DFT-PBE gives the (11-20) face of CoAgAs2 (P-3m1) (7.6 Å thick film) a mean nearest-neighbor separation of 2.404 Å, a separation of the film's two opposite outermost atomic planes of 5.821 Å and a shortest interatomic distance of 2.291 Å.

DFT-r2SCAN gives Ni substituting for Si in SrSi2 (P4132) (1 in 16) a ΔE_sub of -0.30 eV.

PBE+D3(BJ) gives P_S (next to 3 W) in NbWS4 (P-6m2) (1 of 16 replaced) (remark: doubtful) a density of states within about 0.4 eV of the Fermi energy of 0.468 states/eV per atom.

DFT (LDA) predicts that ordered LaIn0.5Ga5.5 (Cm) has a calculated bandgap energy of 0.00 eV.

RPBE gives CsRbO2 (Imm2) a mean atomic volume of 27.5 Å³ per atom.

DFT-PBEsol predicts that the (001) face of ordered Sn0.5Ge0.5 (Pmma) (film thickness: 6.2 Å, termination: H) has a z_max − z_min of the non-H nuclei in the slab of 4.337 Å and a d_min (non-H atoms only) of 2.534 Å.

HSEsol gives the (001) face of TiGe2O6 (C2) (17.3 Å thick film) a CBM depth below vacuum of 4.23 eV.

DFT-PBEsol gives P_N in Ti2Mo2CN (I-4m2) (1 of 5 replaced) a density of states within about 0.4 eV of the Fermi energy of 0.682 states/eV per atom.

DFT-PBEsol gives the (100) face of BaNiS2 (P4/nmm) (8.8 Å thick film) (remark: doubtful: it includes the strain energy of another functional's geometry) a surface formation energy of 0.74 J/m2.

DFT-PBEsol predicts that NbMoCo4 (F-43m) has a unit-cell edge length a of 6.596 Å.

DFT-PBE predicts that Mg4ZnCd2O7 (Cm) has a harmonic average of the effective mass of holes over crystal directions of 1.343 m0 and a mixing enthalpy with respect to C2/m Mg4Zn3O7 and C2/m Mg4Cd3O7 of 15.98 meV per atom.

DFT-PBE predicts that zinc(II) oxide (ZnO) (F-43m) has a unit-cell edge length a of 4.618 Å, a crystal density of 5.488 g/cm^3, a mean nearest-neighbor separation of 2.000 Å and a shortest interatomic distance of 2.000 Å. When it is measured, a = 4.47 Å (zinc-blende). When ZnO (P63mc) is measured, the density is 5.61 g/cm³ (theoretical density).

SCAN predicts that a film, in (100) orientation, of ordered PtGe0.5Si0.5 (~7 Å slab cut parallel to the {110} planes of the tetragonal parent structure) (remark: doubtful) has a work function Φ of 5.13 eV.

PET-OMat-S (machine-learned potential) predicts that ordered TiSi0.5Ge0.5 (P-6m2) has a mean atomic volume of 17.6 Å³ per atom.

SevenNet-0 (machine-learned potential) gives Sc4HfZrO10 (Amm2) a polycrystalline shear modulus in the Voigt-Reuss-Hill approximation of 58.25 GPa, a Young's modulus (Voigt–Reuss–Hill average) of 154.8 GPa, a max. Γ phonon freq. (computed cell) of 729.1 1/cm, a VRH Poisson's ratio of 0.329, a polycrystalline longitudinal sound velocity of 7.075 km/s and a transverse elastic wave velocity in the polycrystal of 3.570 km/s.

DFT-PBE gives CoAuSe4 (P2_1/c) a mean atomic volume of 19.6 Å³ per atom.